Simulation summary

OH-functionalized amorphous SiO2 (4.1 groups/nm²), reaction O-H* + SiH3Me → O-SiH2Me* + H2 (first ligand exchange), 1.45 nm² supercell | transition-state theory on HSE06-D3(BJ)//r2SCAN+rVV10 (remark: r2SCAN+rVV10 missed its lab check on barriers; one patch of a glass that a learned potential made) | log_10 k(300 °C) for barrier crossing by the adsorbed reactant (k in s⁻¹) -2.1 | log_10 k(400 °C) for barrier crossing by the adsorbed reactant (k in s⁻¹) -0.1
otherwise H-covered Si(110), reaction Si3H8(g) → Si2H5* + SiH3* (dissociative adsorption) at two bonded surface atoms (bare Si and bare Si), 1.25 nm² cell | transition-state theory on r2SCAN+rVV10 (remark: this method missed its lab check on barriers; a lower path may exist) | base-10 logarithm of the rate constant (s⁻¹) at 800 °C, with the adsorbed state as the initial state 10.6 | base-10 logarithm of the rate constant (s⁻¹) at 1000 °C, with the adsorbed state as the initial state 10.9
otherwise H-covered Si(001)-2×1 with rebonded SB steps, reaction PH3(g) → PH2* + H* (dissociative adsorption) at two neighbouring rebonded atoms at a step's foot (bare Ge and bare Ge), 4.73 nm² cell | transition-state theory on r2SCAN+rVV10 (remark: this method missed its lab check on barriers) | base-10 logarithm of the rate constant (s⁻¹) at 400 °C, with the adsorbed state as the initial state 11.2 | base-10 logarithm of the rate constant (s⁻¹) at 600 °C, with the adsorbed state as the initial state 11.4 | base-10 logarithm of the rate constant (s⁻¹) at 800 °C, with the adsorbed state as the initial state 11.6 | base-10 logarithm of the rate constant (s⁻¹) at 1000 °C, with the adsorbed state as the initial state 11.7